Simulation summary

## cubic AlTi3N4 (aluminum titanium nitride) in Pm-3m, No. 221, dilute C impurity
r2SCAN meta-GGA results
enthalpy of solution of C substituting for N: -1.28 eV
E_sol(C_N) at the solubility limit: -0.08 eV
change in supercell volume on replacing one nitrogen atom with carbon: 1.4 Å^3

## Hf2AlN MAX phase in P6_3/mmc, No. 194, dilute C impurity
r2SCAN meta-GGA results
enthalpy of solution of C substituting for N: -2.03 eV
E_sol(C_N) at the solubility limit: -0.03 eV
change in supercell volume on replacing one nitrogen atom with carbon: 2.2 Å^3

## orthorhombic Hf2BN in Cmcm, No. 63, dilute C impurity
r2SCAN meta-GGA results
enthalpy of solution of C substituting for N: -2.62 eV
E_sol(C_N) at the solubility limit: -0.44 eV
change in supercell volume on replacing one nitrogen atom with carbon: 2.5 Å^3

## tetragonal HfTiN2 (hafnium titanium nitride) in P4/mmm, No. 123, dilute C impurity
r2SCAN meta-GGA results
enthalpy of solution of C substituting for N: -1.51 eV
E_sol(C_N) at the solubility limit: 0.01 eV
change in supercell volume on replacing one nitrogen atom with carbon: 1.5 Å^3

## cubic ScHf3N4 (scandium hafnium nitride) in Pm-3m, No. 221, dilute C impurity
DFT (PBEsol) results
enthalpy of solution of C substituting for N: -2.03 eV
E_sol(C_N) at the solubility limit: -0.05 eV
change in supercell volume on replacing one nitrogen atom with carbon: 2.0 Å^3

## orthorhombic HfTaN2 (hafnium tantalum nitride) in Pbcm, No. 57, dilute C impurity
r2SCAN meta-GGA results
enthalpy of solution of C substituting for N: -0.99 eV
E_sol(C_N) at the solubility limit: 0.01 eV
change in supercell volume on replacing one nitrogen atom with carbon: 1.3 Å^3